DFT results

Task: estimate the r2SCAN result for a nitrogen–nitrogen defect pair (N_C–N_i) in 4H-SiC (ground-state configuration in each charge state) (remark: the pair may not be bound; one charge would lose its carrier to a band; not checked against measurements).
Answer: (+2/+1) thermodynamic transition level above the valence band edge -0.01 eV, dε(+2/+1)/dP, referenced to the VBM 4 meV/GPa and pressure dependence of the (+2/+1) level depth below E_C, d(E_C − E_T)/dP -1 meV/GPa